{"compound": "SnSeS", "system": "atomically thin sheet, biaxially strained in plane by +1.5%", "method": "HSE06@PBE", "ionization potential [eV]": 6.72}
{"compound": "TaTe2", "system": "sheet", "method": "WC", "near-Fermi-level density of states (DOS, window half-width ≈ 0.2 eV) [states/eV per atom]": 0.971}
{"compound": "KBiZr2O6", "space_group": "Pmm2", "method": "MACE-MPA-0 (machine-learned potential)", "remark": "without LO-TO splitting", "highest phonon wavenumber at q = 0 (without LO–TO splitting) [cm^-1]": 716}
{"compound": "WMo", "space_group": "Imma", "system": "started as Imma", "method": "EAM (force field)", "volume per atom [A^3/atom]": 15.9}